Simulation summary

transition state for diffusion of C into the stepped Ir(211) surface, C coverage 1.4 atoms/nm², between the most stable surface site and the most stable subsurface site up to 2.15 Å deep / rev-vdW-DF2 / lower of the two C vibrational frequencies perpendicular to the path (host atoms fixed) 455 cm-1 / C local vibrational mode (LVM) frequency, higher of two normal to the migration path, host frozen 921 cm-1
the transition state for diffusion of C into the Si-terminated C54-TiSi2(111) surface, axes a < b < c, 1.5 C atoms/nm², between its most stable site on the surface and that up to 2.15 Å deep / rev-vdW-DF2 (remark: the clean surface is partly reconstructed) / lower of the two C vibrational frequencies perpendicular to the path (host atoms fixed) 343 cm-1 / C local vibrational mode (LVM) frequency, higher of two normal to the migration path, host frozen 741 cm-1
interstitial carbon just below the Al/Ni-terminated (110) surface of NiAl, 1.4 C/nm², most stable site at depth ≤ 2.15 Å / rev-vdW-DF2 / lowest of three vibrational eigenfrequencies with only the C atom free to move 419 cm-1 / middle of the three vibrational frequencies of C (host atoms fixed) 570 cm-1 / highest of the three C normal-mode frequencies in a rigid host 689 cm-1
added carbon atom in amorphous Ta₂N, in one cell, at the highest saddle of the easiest endless path, with nearby atoms Ta 2.01, Ta 2.02, Ta 2.21, Ta 2.25, Ta 2.51 Å away / DFT (r2SCAN) (remark: a learned potential made the glass; no mode is imaginary here, as the unstable one also moves the host) / vibration frequency of the softest of the three carbon modes in a static host 48 cm-1 / C vibrational frequency (host atoms fixed, middle of three modes) 581 cm-1 / highest of the three normal-mode frequencies of carbon in a rigid host 911 cm-1
atomic C adsorbate on the Ru(0001) slab, 1.7 C atoms per nm², energetically preferred site / rev-vdW-DF2 / lowest of three vibrational eigenfrequencies with only the C atom free to move 498 cm-1 / middle of the three vibrational frequencies of C (host atoms fixed) 511 cm-1 / highest of the three C normal-mode frequencies in a rigid host 584 cm-1
C at a subsurface interstitial site of Si-terminated IrSi(011), axes b < a < c, 1.3 C atoms/nm², most stable site 2.15 to 4.3 Å deep / rev-vdW-DF2 (remark: a whole plane shifted sideways, so it may depend on the slab's size) / lowest of three vibrational eigenfrequencies with only the C atom free to move 385 cm-1 / middle of the three vibrational frequencies of C (host atoms fixed) 515 cm-1 / highest of the three C normal-mode frequencies in a rigid host 791 cm-1
transition state for diffusion of C into the Ru/Si-terminated CsCl-type RuSi(110) surface, C coverage 1.4 atoms/nm², between the most stable surface site and the most stable subsurface site up to 2.15 Å deep / rev-vdW-DF2 / lower of the two C vibrational frequencies perpendicular to the path (host atoms fixed) 482 cm-1 / C local vibrational mode (LVM) frequency, higher of two normal to the migration path, host frozen 768 cm-1
C(ads) on the (Al,Co)-terminated (110) face of CoAl, 1.5 C atoms per nm², energetically preferred site / rev-vdW-DF2 / lowest of three vibrational eigenfrequencies with only the C atom free to move 368 cm-1 / middle of the three vibrational frequencies of C (host atoms fixed) 575 cm-1 / highest of the three C normal-mode frequencies in a rigid host 893 cm-1